DFT results

r²SCAN+rVV10 predicts that TlCs4Br6 in No. 148 has a band centre from the valence band top (filled shells, Br 4p) of -1.70 eV.

r²SCAN+rVV10 predicts that RbBaInAs2 in C2/m has an energy of formation of -0.82 eV/atom.

r²SCAN gives WNiRhIr in I-4m2 a permittivity at 633 nm (ε1) of 8.8 and a permittivity at 633 nm (ε2) of 33.

r²SCAN+U gives TaCe3O6Br3 in No. 176 a plasma frequency of 0.22 eV, a rms Fermi velocity of 0.14 ×10⁵ m/s, a resistivity times mean free path of 172 ×10⁻¹⁶ Ω m², a lowest plasma frequency of 0.20 eV, a highest plasma frequency of 0.23 eV and a resistivity times mean free path along best axis of 171 ×10⁻¹⁶ Ω m².